## V_O in amorphous In-Si-O (In:Si = 14:1 at. ratio), 19 sites able to capture electrons sampled, EF − E_CBM = 0
HISS results
remark: a learned potential made the glass; not checked against measurements
share of sites whose stable charge is +2: 79 %
share of sites whose stable charge is 0: 21 %

## hydroxylated α-Al2O3(0001) (15.3 bridging OH/nm²), band of the scissor of CH2 bonded to two C (mixed with the bend of CH bonded to two C and Ru; 2 modes per cell) at the reacting site after the step Ru(chd)(CO)3 → Ru(chd)(CO)2* + CO (chd = 1,3-cyclohexadiene), simulation cell of 1.4 nm²
DFT-PBEsol results
remark: not checked against measurements; the product may have lower forms
infrared intensity (per cell, field normal to the surface): 1.5 km/mol